Calculated properties

La5AgS8 [F-43m] by r2SCAN -> density 4.134 g/cm^3, mean nearest-neighbour (NN) spacing 2.779 Å, a-axis lattice constant 11.94 Å, mean distance between the La site and its first-shell neighbors 2.878 Å
KNaLi2Be4P4 [C2/m] by HSE06 -> maximum zone-centre vibrational frequency of the computational cell 685.4 cm-1, excess enthalpy over a mechanical mixture of P-3m1 NaLiBe2P2 and P-3m1 KLiBe2P2 12.06 meV atom⁻¹